With SevenNet-l3i5 (machine-learned potential), we obtain for a MnCoZn2(100) slab (I4/mmm) (t_film = 7.3 Å) a γ_surf of 1.46 J/m^2.
Calculations on the (001) surface of Ti3Ta2C4 (C2/m) (6.5 Å film) with vdW-DF-C09 (remark: doubtful: it includes the strain energy of another functional's geometry) yield a γ_surf of 3.19 J/m^2.
Calculations on a Ru2IrCuAl2(110) slab (P4/mmm) (t_film = 8.4 Å) with PET-MAD-S 1.6 (machine-learned potential) yield a γ_surf of 2.30 J/m^2.
Calculations on a Sc6Zr2Ag(10-10) slab (P-62m) (t_film = 14.6 Å) with DFT-PBEsol yield a γ_surf of 1.61 J/m^2.
With HISS, we obtain for the (11-20) surface of CaPtGa (P-6m2) (10.7 Å film) (remark: doubtful: it includes the strain energy of another functional's geometry) a γ_surf of 1.07 J/m^2.
With hybrid DFT (HSE06), we obtain for a CaPdCuZn(11-20) slab (R3m) (t_film = 6.4 Å) (remark: doubtful: it includes the strain energy of another functional's geometry) a γ_surf of 0.98 J/m^2.
With DFT-PBEsol, we obtain for a Rh2S3(010) slab (Pbcn) (t_film = 8.9 Å) a γ_surf of 1.30 J/m^2.
Calculations on the (110) surface of SrTl (Pm-3m) (11.4 Å film) with hybrid DFT (HSE06) (remark: doubtful: it includes the strain energy of another functional's geometry) yield a γ_surf of 0.51 J/m^2.
Calculations on an ordered Sc0.6Ga0.2Al0.2N(010) slab (Imm2) (t_film = 8.8 Å) with r2SCAN+D3(BJ)-ATM yield a γ_surf of 1.34 J/m^2.
Calculations on a Cu3Al4(11-20) slab (R-3m) (t_film = 5.6 Å) with r2SCAN+D3(BJ) yield a γ_surf of 1.56 J/m^2.
Calculations on a BaMn2PAs(100) slab (I4mm) (t_film = 7.6 Å) with hybrid DFT (HSE06) (remark: doubtful: it includes the strain energy of another functional's geometry) yield a γ_surf of 0.87 J/m^2.
Calculations on a SrZn2Sn2(010) slab (P2_1/m) (t_film = 9.0 Å) with PET-OMAD-S (machine-learned potential) yield a γ_surf of 0.63 J/m^2.
Calculations on an Ir2PdGa3(110) slab (P4/mmm) (t_film = 10.3 Å) with hybrid DFT (HSE06) (remark: doubtful: it includes the strain energy of another functional's geometry) yield a γ_surf of 1.54 J/m^2.
With HSE03, we obtain for a Nb5Mo4(101) slab (I4/mmm) (t_film = 12.1 Å) (remark: doubtful: it includes the strain energy of another functional's geometry) a γ_surf of 3.01 J/m^2.
Calculations on an ordered Cd0.6Zn0.4S0.4Te0.6(11-20) slab (R3m) (t_film = 6.4 Å) with HSE12s (remark: doubtful: it includes the strain energy of another functional's geometry) yield a γ_surf of 0.23 J/m^2.
With MACE-MPA-0 (machine-learned potential), we obtain for an AgAlSe2(11-20) slab (R-3m) (t_film = 3.7 Å) a γ_surf of 0.08 J/m^2.